DFT results

| compound | space group | functional | formation energy from the elements [eV atom⁻¹] | experimental value |
|---|---|---|---|---|
| Ba15GdSc16O40 | Pm, No. 6 | r2SCAN | -3.42 | - |
| Mg2ZnP3H3 | C2 | HSE06 | -0.35 | - |
| Cu3Ti2Nb2O12 | Pn-3, No. 201 | r²SCAN+U | -2.39 | - |
| MnFe2Ge3 | Cmmm, No. 65 | r2SCAN | -0.04 | - |
| MgSi16O32 | P2/m, No. 10 | r2SCAN | -2.91 | - |
| LaC9 | C2/m, No. 12 | r²SCAN+rVV10 | -0.09 | - |
| IrCuSn2 | P-3m1 | r²SCAN+rVV10 | -0.16 | - |
| NaTlTe2 | I-42d, No. 122 | r²SCAN+rVV10 | -0.47 | - |
| Ti7Ta5Pd16 | P4/mmm, No. 123 | r2SCAN | -0.52 | - |
| Ti6Si8SbSe | Imm2, No. 44 | r2SCAN | -0.64 | - |
| GaAl6Sb7 | R3, No. 146 | r²SCAN+rVV10 | -0.23 | - |
| RbCuSe | Pnma, No. 62 | r²SCAN+rVV10 | -0.75 | - |
| Cu2Cd5InS8 | P-42m, No. 111 | r2SCAN | -0.66 | - |
| ordered KTa0.5Nb0.5O3 | Amm2, No. 38 | HSE06 | -2.67 | - |
| Ca17AuMo5ReO36 | P1, No. 1 | r2SCAN | -2.81 | - |
| hafnium dioxide (HfO2) | P-3m1, No. 164 | r2SCAN | -3.51 | HfO2 (monoclinic, P21/c): formation enthalpy = -1113 kJ/mol, or -3.845 eV/atom (298 K) |